rev-vdW-DF2 run on Ba2Ti2S5O (I4/mmm) (remark: doubtful: it includes the strain energy of another functional's geometry) finished: energy of mixing from BaTiO3 and BaTiS3 in the Pm-3m structure = 35.50 meV/atom